Simulation summary

TaNb6In [Pm-3] | DFT (r2SCAN) | near-Fermi-level density of states (DOS, window half-width ≈ 0.4 eV): 0.935 states/eV per atom
Ca2BiSbO6 [R-3], Sn atom occupying a Sb lattice site, 1 in 4 | DFT (PBEsol) (remark: doubtful) | net μ_spin per cell: 0.402 Bohr magnetons | highest spin moment of any atom: 0.027 Bohr magnetons
MnCo4Ge6 [I-42m] | DFT (PBEsol) | K0: 149 GPa
hexagonal diamond Si [P63/mmc], substitutional Li impurity, 1 in 48 | hybrid DFT (HSE06) (remark: doubtful) | net μ_spin per cell: 1 Bohr magnetons